Simulation summary

Q: What does r2SCAN with HSE06 band edges give for substitutional Mg on the Cu site in ordered CuAlSe0.5S1.5 (C2, No. 5) (at the chemical potential limit most favorable to the defect)?
A: The formation energy at the VBM for charge state +1 is -0.58 eV, the formation energy at the VBM for charge state 0 is 2.13 eV and the formation energy at the VBM for charge state -1 is 4.21 eV.

Q: What does r2SCAN+rVV10 with HSE06 band edges give for substitutional Br on the Se site in InSbSe (Cm, No. 8) (Wyckoff position 2a (0.89, 0, 0.22))?
A: The (−/+) defect level above the top of the valence band is 1.29 eV and the (−/+) defect level below the bottom of the conduction band is 0.22 eV.

Task: estimate the r2SCAN with HSE06 band edges result for C on O's site in alpha-Bi2O3 (P21/c) (site 4e at 0.28 0.2 0.21) (remark: further charges may be stable).
Answer: no. of unpaired e⁻ (charge +4) 0.00, no. of unpaired e⁻ (charge +3) 1, no. of unpaired e⁻ (charge +2) 0.00 and no. of unpaired e⁻ (charge -2) 0.00

Task: estimate the r2SCAN result for the hexagonal zinc(II) sulfide (11-20) surface (top layer ZnS, then ZnS, from the bulk band edges).
Answer: electron affinity (EA) 3.52 eV
Measurements on ZnS (zincblende, F-43m) find an electron affinity of 3.9 eV.

Q: What does HSE06 give for substitutional Li on the Hg site in ordered Hg0.5Zn0.5Se (Pna21, No. 33)?
A: The (−/0) defect level above the top of the valence band is 0.05 eV and the (−/0) defect level below the bottom of the conduction band is 1.02 eV.

Q: What does r2SCAN with HSE06 band edges give for substitutional La on the Sr site in Sr2CaO3 (P-3m1, No. 164)?
A: The (0/+) defect level above the top of the valence band is 4.84 eV and the (0/+) defect level below the bottom of the conduction band is 0.03 eV.

Task: estimate the r2SCAN result for a random substitutional alloy of Nb0.75Ti2.25B4 (Immm, No. 71).
Answer: energy of mixing -23.0 meV/atom, solid-solution interaction parameter W -0.287 eV per shared site, mass density 5.30 g/cm^3 and relative volume of mixing ΔV_mix/V_Vegard 0.0 %

Q: What does r2SCAN with HSE06 band edges give for substitutional C on the O site in tetragonal strontium molybdate (remark: further charges may be stable)?
A: The no. of unpaired e⁻ (charge +4) is 0.00, the no. of unpaired e⁻ (charge +3) is 1, the no. of unpaired e⁻ (charge +2) is 0.00, the no. of unpaired e⁻ (charge +1) is 1, the no. of unpaired e⁻ (charge 0) is 0.00 and the no. of unpaired e⁻ (charge -1) is 1.

Task: estimate the r2SCAN with HSE06 band edges result for the H interstitial in Cu2HgSiS4 (Pmn21, No. 31).
Answer: (−/+) defect level above the top of the valence band 1.20 eV and (−/+) defect level below the bottom of the conduction band 0.43 eV

Task: estimate the r2SCAN with HSE06 band edges result for a K vacancy defect in KPt2S3 (R-3m, No. 166) (remark: further charges may be stable).
Answer: no. of unpaired e⁻ (charge 0) 1 and no. of unpaired e⁻ (charge -1) 0.00

Q: What does r2SCAN with HSE06 band edges give for substitutional Al on the Si site in Ba2Si5N8 (Pmn21, No. 31) (4b (0.25 0.66 0.19), allowed μi giving the lowest defect E_form)?
A: The formation energy at the VBM for charge state 0 is 1.39 eV and the formation energy at the VBM for charge state -1 is 2.40 eV.

Q: What does r2SCAN with HSE06 band edges give for Ti3O3N2 (Cm, No. 8) (remark: Its two limits cross in one growth, so at every Fermi level some native defect's formation energy is below zero, and by these energies the crystal would disorder or decompose in that growth)?
A: The p-type doping limit above the VBM is 2.42 eV and the EC − EF at the n-type dopability limit is 0.89 eV.